Computed values

According to r2SCAN+U, lanthanum gadolinium chromium oxide (LaGd₃Cr₄O₁₂) (Pm, monoclinic) has a net magnetic moment μ of 0.35 μ_B/atom.
At the r2SCAN+U level, BiNi2FeO6 (R3) shows a net magnetic moment μ of 0.50 μ_B/atom.
At the r2SCAN+U level, Ag2NiPO4 (Pmn21) shows a net magnetic moment μ of 0.00 μ_B/atom.
At the r2SCAN+U+rVV10 level, CsKFeBr4 (P-1) shows a net magnetic moment μ of 0.00 μ_B/atom.